DFT results

Mg2SiTe4 in No. 121, As-on-Te substitution (As_Te), substituted fraction x = 1/20; PET-OMat-S+D3(BJ) (machine-learned potential); substitutional energy: 1.0 eV
SrHOI in No. 12; HSE06; theoretical widest band gap in the vicinity of the Fermi level: 5.072 eV; theoretical HOMO-LUMO energy gap ΔE_HL: 5.072 eV
CeNi2Si2(1 0 0) surface in No. 139, slab thickness = 8.0 Å; r2SCAN (remark: doubtful); work function Φ: 3.9 eV
Ag2In2SSe3 in C2; PBEsol; theoretical HOMO-LUMO energy gap ΔE_HL: 0.000 eV